First-principles data

crystal & case & theory & remark & result \\
\hline
amorphous InGaZnO4 of low density (5.53 g/cm³) & In atom (bonded to 6 O at 2.09 to 2.41 Å), defect-free, quenched sample 2 & r2SCAN with semicore states & such values missed their lab check, which had only other elements; a learned potential made the glass & indium-115 quadrupolar coupling C_Q 63 MHz \\
amorphous phase of In-Ga-Zn-O with 5:1:3 cation stoichiometry & In atom (bonded to 5 O; 3.15 Å from the defect) at interstitial H (charge -1; as H on metal; nearest metals Zn at 1.7 Å, In at 1.7 Å, Zn at 2.5 Å, In at 3.1 Å and In at 3.3 Å) & r²SCAN & such values missed their lab check, which had only other elements; a learned potential made the glass; usually not the lowest form at this charge & indium-115 quadrupolar coupling C_Q -209 MHz; EFG asymmetry parameter η 0.85 \\
amorphous phase of In-Ga-Zn-O with 10:1:1 cation stoichiometry & In atom (bonded to 5 O; 3.65 Å from the defect) at an O vacancy holding one H (charge -1; as H on metal; the missing O was bonded to 3 In; nearest metals In at 2.1 Å, In at 2.1 Å, In at 3.1 Å, In at 3.6 Å and Ga at 3.7 Å) & LAK on r2SCAN geometries & such values missed their lab check, which had only other elements; a learned potential made the glass; it may ionize in a larger cell; metals trap two of the electrons, and in HSE06 such forms are almost never as stable as charge +1; includes a lasting rearrangement of the glass & indium-115 quadrupolar coupling C_Q -251 MHz \\
amorphous In2O3 & In atom (bonded to 6 O; 3.95 Å from the defect) at an O vacancy holding one H (charge -1; as H on metal; the missing O was bonded to 3 In; nearest metals In at 1.4 Å, In at 1.9 Å, In at 2.3 Å, In at 3.1 Å and In at 3.8 Å) & HSE06 on r2SCAN geometries & such values missed their lab check, which had only other elements; a learned potential made the glass; metals trap two of the electrons, and in HSE06 such forms are almost never as stable as charge +1 & indium-115 quadrupolar coupling C_Q 23 MHz \\
amorphous phase of In-Ga-Zn-O with 2:2:1 cation stoichiometry & In atom (bonded to 5 O at 2.05 to 2.25 Å), defect-free, quenched sample 8 & r2SCAN with semicore states & such values missed their lab check, which had only other elements; a learned potential made the glass; the sign means little, as η is near 1 & indium-115 quadrupolar coupling C_Q 244 MHz \\
amorphous phase of In-Ga-Zn-O with 2:1:1 cation stoichiometry & In atom (bonded to 6 O; to 5 O without the defect; 3.48 Å from the defect) at interstitial H (charge -1; as H on metal; nearest metals In at 1.8 Å, In at 2.3 Å, Zn at 2.4 Å, Zn at 3.0 Å and Zn at 3.1 Å) & LAK on r2SCAN geometries & such values missed their lab check, which had only other elements; a learned potential made the glass; usually not the lowest form at this charge; the sign means little, as η is near 1 & indium-115 quadrupolar coupling C_Q 120 MHz \\
a-In-Zn-O (cation ratio In:Zn = 5:1) & In atom (bonded to 5 O; to 4 O without the defect; 3.89 Å from the defect) at an O vacancy (charge 0; the missing O was bonded to 4 In; nearest metals In at 1.8 Å, In at 2.0 Å, In at 2.8 Å, In at 2.8 Å and In at 3.7 Å) & LAK on r2SCAN geometries & such values missed their lab check, which had only other elements; a learned potential made the glass; the structure isn't a minimum in HSE06; it may ionize in a larger cell; includes a lasting rearrangement of the glass & indium-115 quadrupolar coupling C_Q 121 MHz \\